Simulation summary

the gas-phase reaction CH3NCHC(CH2)OH → CH3NCHCCH + H2O was studied in rev-vdW-DF2//PBE0-D3(BJ) (remark: not checked against measurements), where its reaction enthalpy at 298 K equals 168.1 kJ/mol.
Mn at the coincidence interface of Ir(111) with β-Si3N4(0001) (one solute atom per 1.60 nm², matched at 25:3 surface cells, rotated by 30°, Si3N4 strained by 3.2% and 3.2%) was studied in DFT-PBEsol (remark: the same calculation in r2SCAN missed its lab check; an idealized interface, with no sites tried inside the Si3N4), where its Rice-Wang change in the work of separation per solute atom (negative if embrittling) (solute on the Ir fracture surface) equals -0.03 eV.
A boron–boron defect pair (BC–BC) in 4H-SiC (4H polytype, charge -1, spin 1/2, on the quasi-cubic site of C and the quasi-cubic site of C, about Cs symmetry, nucleus: Si with 3 C at 1.89 to 1.91 Å and 1 B at 1.92 Å, 1.92 Å from the atom with the most spin, mean of 2 alike) was studied in r2SCAN on HSE06 geometries, where its net spin on the atom (in its Voronoi cell) equals 0.000 electrons.
An O atom (bonded to 1 In and 2 Ga; 3.07 Å from the defect) at an O vacancy (charge +2; the missing O was bonded to 2 In and 1 Ga; nearest metals In at 2.3 Å, In at 2.5 Å, Ga at 3.0 Å, In at 3.2 Å and Ga at 3.4 Å) in a-InGaZnO₄ was studied in LAK on r2SCAN geometries (remark: such values missed their lab check; a learned potential made the glass), where its quadrupole coupling C_Q of ¹⁷O equals 5.28 MHz.
Within rev-vdW-DF2, an antiparallel bilayer of WS2 on MoS2 in AbA CbC stacking (sites lettered from the bottom, anions in capitals, strained to a common lattice, doped by two symmetric gates, carriers at 300 K, atoms held fixed) (remark: not checked against measurements) is found to have an electronic free energy relative to AbA BaB stacking with 3×10¹³ electrons per cm² of 18.56 meV per unit cell.
A Zn atom (bonded to 5 O at 1.95 to 2.44 Å) in amorphous In-Ga-Zn oxide (In:Ga:Zn = 2:1:1) (defect-free, quenched sample 6) was studied in HSE06 on r2SCAN geometries (remark: such values missed their lab check; a learned potential made the glass), where its quadrupole coupling C_Q of ⁶⁷Zn equals -18.8 MHz.
Within RPBE, Ge [Fd3̄m, no. 227] (uniaxial deformation normal to the (111) planes, Poisson effect suppressed) is found to have a true tensile stress (at 16.5% tensile strain) of 10.7 GPa, a true tensile stress (at 18% tensile strain) of 10.6 GPa, a true tensile stress (at 18.8% tensile strain) of 10.5 GPa, a true tensile stress (at 19.5% tensile strain) of 10.1 GPa and a true tensile stress (at 21% tensile strain) of 9.45 GPa.
gaseous BMeCl2 (name: dichloro(methyl)borane) was studied in binary-encounter-Bethe (BEB) theory on Hartree-Fock orbitals with an ωB97M-V threshold (remark: not checked against measurements), where its total electron-impact ionization cross section at 12 eV equals 0.0519 Å², its total electron-impact ionization cross section at 15 eV equals 0.909 Å², its total electron-impact ionization cross section at 20 eV equals 3.38 Å², its total electron-impact ionization cross section at 30 eV equals 6.95 Å², its total electron-impact ionization cross section at 50 eV equals 9.91 Å² and its total electron-impact ionization cross section at 70 eV equals 10.5 Å².
Within rev-vdW-DF2, the reaction CHCHCHCHCHCHO* + O* → CHCHCHCHCHCO* + OH* on Rh(111) is found to have a C-H distance in the transition state (breaking bond) of 1.51 Å, a H-O distance in the transition state (forming bond) of 1.15 Å, a magnitude of the transition state's imaginary frequency (rigid slab) of 1164 cm-1, a net Bader charge on the adsorbate in the transition state of -1.18 e and a zero-point correction to the forward barrier of -0.17 eV.
A nitrogen-on-gallium antisite (NGa) in GaN (M_tot = 0 μ_B at q = +2, M_tot = 1 μ_B at q = +1, metastable state at q = +1) was studied in DFT-HSE06, where its mass-weighted displacement ΔQ between the charge states (+2/+1) equals 3.58 amu^½ Å and its largest displacement of an atom between the charge states (+2/+1) equals 0.34 Å.
wz-Al₀.₆₇Sc₀.₃₃N with a cation-site Ga concentration of 16.7% ((0001) film, +3% biaxial strain, one Al₂₄Sc₁₆Ga₈N₄₈ SQS) was studied in r2SCAN+rVV10, where its mean Born effective charge of Al (perpendicular to c) equals 2.66 e, its mean Born effective charge of Al (along c) equals 2.81 e, its mean Born effective charge of Sc (perpendicular to c) equals 2.99 e, its mean Born effective charge of Sc (along c) equals 3.43 e, its mean Born effective charge of Ga (perpendicular to c) equals 2.70 e and its mean Born effective charge of Ga (along c) equals 2.95 e.
AlEt3 adsorbed on bare Pt(111) (adsorbed without dissociation, 0.94/nm²) was studied in rev-vdW-DF2 (remark: the same calculation in r2SCAN+rVV10 missed its lab check; counts from the monomer, though the vapour can be largely dimers; at best metastable, as a reacted form is lower in r2SCAN+rVV10), where its adsorption energy (negative if bound) equals -1.32 eV.
the reaction Hacac* → acac* + H* on Al-terminated θ-CuAl2(001) (Hacac: acetylacetone (enol), acac: acetylacetonate) was studied in harmonic transition-state theory on RPBE//rev-vdW-DF2, where its log10 of the forward rate constant in s⁻¹ (200 °C) equals 10.4, its log10 of the forward rate constant in s⁻¹ (300 °C) equals 10.9, its log10 of the forward rate constant in s⁻¹ (400 °C) equals 11.2 and its log10 of the reaction probability per collision from the gas (300 °C) equals -2.4.
A C atom (in CH3; bonded to 3 H, and to Al of the surface) of reacted SiMe3(OMe) (split into C3H9OSi (on Al and O) and CH3 (on Al)) on bare α-Al2O3(0001) (coverage 0.73 per nm²) was studied in r2SCAN ΔSCF on r2SCAN+rVV10 geometries (remark: its lab check passed, but had no case like this; other products may be lower), where its core-level C 1s binding energy (from the vacuum level of the adsorbate-free surface, calibrated to one measured line) equals 288.08 eV.
a Si vacancy near the interface of SiO2 on Si(001) under 1.5% biaxial compression (Si side of interface 1, 7.7 Å in, site bound to 4 Si) was studied in DFT-r2SCAN (remark: one site in one model; the same calculation in HSE06 missed its lab check), where its effective correlation energy U (charge +1) equals 0.24 eV, its effective correlation energy U (charge 0) equals 0.56 eV, its effective correlation energy U (charge -1) equals 0.27 eV and its effective correlation energy U (charge -2) equals 0.61 eV.
the reactant-side complex (gas-phase ligand exchange, Zn(C₂H₅)₂ + AlI₃ → Zn(C₂H₅)I + Al(C₂H₅)I₂) (multiplicity = 1) was studied in ωB97M-V//ωB97X-D3(BJ) (remark: not checked against measurements), where its enthalpy at 298 K relative to the separated reactants equals -38.2 kJ/mol.